Calculated properties

At the DFT-PBEsol level, tetragonal hafnium titanate (HfTiO4) (space group I4_1md, no. 109) (under uniaxial strain of +3.6% in the [001] direction) shows an E(ε) − E(0) of 16.54 meV/atom and a uniaxial normal stress (compression negative) of 12.62 GPa. According to Stillinger-Weber (force field), orthorhombic Hg3SSeTe (space group Imm2, no. 44) has a min. optical phonon freq. at Γ (imag. as negative) of 49.52 cm^-1. At the HSE06+D3 level, rhombohedral I6Li2Te (space group R-3, no. 148) shows a calculated Eg^dir of 2.729 eV. According to DFT-r2SCAN, tetragonal AlBaGaTe4 (space group P-42m, no. 111) has an ε(0) of 10.2. According to LDA (VWN), tetragonal AgAlTi2 (space group P4/mmm, no. 123) has a DOS within ~0.4 eV of EF of 1.164 states/eV per atom. At the HSEsol level, trigonal Pt5Se6Te4 (space group P3m1, no. 156) (under uniaxial strain of +2.25% in the [11-20] direction, other dimensions fixed) shows a DOS within ~0.4 eV of EF of 0.260 states/eV per atom. At the PET-OMat-S (machine-learned potential) level, cubic GaNb6Ni (space group Pm-3, no. 200) shows a longitudinal wave speed cL in a polycrystal of 5.420 km/s, a transverse elastic wave velocity in the polycrystal of 2.734 km/s and a Debye temperature derived from elastic moduli of 354.5 K. In the lab, PbSiO3 (alamosite, P2/c) shows a size of the birefringence of 0.021 (single crystal, at 589 nm). In the lab, PbSiO3 (monoclinic) shows a refractive index of 1.961 (at 589 nm, anisotropic crystal). According to DFT-r2SCAN, cubic lead(II) metasilicate (PbSiO3) (space group Pm-3m, no. 221) has a min. optical phonon freq. at Γ (imag. as negative) of 121.7 cm^-1, a one-third of the trace of the high-frequency dielectric tensor of 5.436, a direction-averaged n(0) of 2.332 and an optical birefringence (extraordinary minus ordinary) of 0.000. When unstrained FePt3 (disordered, Fm-3m) is measured, the saturation moment per atom is 1 μB (disordered by plastic deformation, 24.9 at.% Fe). According to r²SCAN+rVV10, L12 FePt3 (space group Pm-3m) (+1.6% biaxial strain in the (001) plane) (remark: not the ground state) has a magnetization M of 1.18 Bohr magnetons per atom. At the DFT-r2SCAN level, orthorhombic silver tetrathiophosphate (Ag3PS4) (space group Pmn2_1, no. 31) ((100)-plane biaxial strain: +1%) (remark: without LO-TO splitting) shows an ω_max(Γ) of 529 cm^-1. According to DFT-PBEsol, orthorhombic HfN4Zr3 (space group Pmm2, no. 25) has a Debye temperature derived from elastic moduli of 615.6 K. At the DFT-HSE06 level, cubic AuSbSn (space group F-43m, no. 216) shows a min. optical phonon freq. at Γ (imag. as negative) of 80.07 cm^-1. According to SG4, cubic AgMgPdY (space group F-43m, no. 216) has a cell volume per atom of 19.5 A^3/atom. At the DFT-HSE06 level, orthorhombic As5B2Ga2In (space group Imm2, no. 44) shows a calculated VBM–CBM gap of 0.99 eV. At the DFT-r2SCAN level, tetragonal AgAl6IrNi2Pt2 (space group I4mm, no. 107) shows a DOS within ~0.4 eV of EF of 0.318 states/eV per atom and a maximum zone-centre vibrational frequency of the computational cell of 369.4 cm^-1. According to DFT (LDA), cubic MgNi2Ta (space group Fm-3m, no. 225) (remark: without LO-TO splitting) has an ω_max(Γ) of 333 cm^-1.